Calculations on Al2NP (Pmc21) (external pressure of 8 GPa) with PET-OMAD-S (machine-learned potential) yield an average volume per atom of 13.9 Å³ per atom.
Calculations on CrB-type YSi with vdW-DF-cx yield an average volume per atom of 21.2 Å³ per atom.
Calculations on the Sr-Mg-Ga compound SrMgGa4 (P6/mmm) with DFT (PBEsol) yield a resistivity ρ at 300 K of 20.8 μΩ-cm.
Calculations on CsRhSe2 (P-3m1) with DFT (PBEsol) yield an effective mass of electrons of 0.37 mₑ.
With TM, we obtain for Zn2GaAl3O8 (R-3m) (+1.2% biaxial strain in the (0001) plane) a calculated E_g of 3.51 eV.
Calculations on the W-Co-Cu compound W2CoCu (Pmm2) with DFT (PBEsol) yield an E_f of 0.19 eV per atom.
With r2SCAN+D3(BJ), we obtain for Al4Te4BrClI2 (P1) a total (electronic + ionic) dielectric constant of 5.9.
With hybrid DFT (HSE06), we obtain for the Nb-Ta-Mo compound Nb4TaMo3 (P4/mmm) a DOS near E_F (about ±0.2 eV) of 0.729 states/eV per atom.
With PET-OMat-S (machine-learned potential), we obtain for BaPdH2 (barium palladium hydride) (R-3m) a stiffness matrix element C44 of 5.69 GPa, a Poisson's ratio (Voigt–Reuss–Hill average) of 0.355, a polycrystalline longitudinal sound velocity of 2.855 km/s, a v_t (polycrystal) of 1.352 km/s and a Debye temperature from elastic constants of 165.0 K.
With rVV10, we obtain for Sn3GeS2Se6 (P3m1) (ε_[1-100] = -1.2%, uniaxial) (remark: without LO-TO splitting) a highest optical phonon frequency at Γ of 298 cm^-1.
Calculations on half-Heusler ScPdSb (F-43m) with hybrid DFT (HSE06) yield an average volume per atom of 21.1 Å³ per atom.
With PET-OMAD-S (machine-learned potential), we obtain for ordered Ta0.625Nb0.375 (P4/mmm) an average volume per atom of 17.6 Å³ per atom.